Computed values

HSE06 predicts that BAsO4 (C2221) has a calculated minimum direct band gap of 6.34 eV. r2SCAN+U+rVV10 predicts that CoO (#194) has a calculated minimum direct band gap of 2.60 eV. r2SCAN+U predicts that LiCrBO₃ (#2) has a calculated minimum direct band gap of 2.09 eV. r2SCAN+rVV10 gives KTl₃Cl₄ (#123) a calculated minimum direct band gap of 3.03 eV. HSE06 predicts that double perovskite Sr₂MgOsO₆ has a calculated minimum direct band gap of 0.91 eV and a density of 6.61 g/cm³. HSE06 gives KAuC₂ (#123) a calculated minimum direct band gap of 2.95 eV. HSE06 predicts that CsTl₄AlS₄ (#82) has a calculated minimum direct band gap of 2.68 eV. r2SCANh predicts that Ruddlesden-Popper SrLa2Al2O7 (I4/mmm) has a calculated minimum direct band gap of 4.47 eV, a density of 6.13 g/cm³ and an energy relative to competing phases of 5 meV/atom. HSE06 gives Rb₄I₃Br (#166) a calculated minimum direct band gap of 4.89 eV. HSE06+D3 gives Hg3O2Cl2 (I213) a calculated minimum direct band gap of 2.25 eV, a density of 7.44 g/cm³ and an energy relative to competing phases of 105 meV/atom. Measurements on Hg3O2Cl2 (monoclinic, P21/c) find a density of 8.53 g/cm³ (black form). r2SCAN+rVV10 predicts that La3(CN2)4Br (P21/m) has a calculated minimum direct band gap of 3.07 eV. r2SCAN+rVV10 predicts that K2LiDyBr6 (R3) (remark: 4f levels left out) has a calculated minimum direct band gap of 5.03 eV.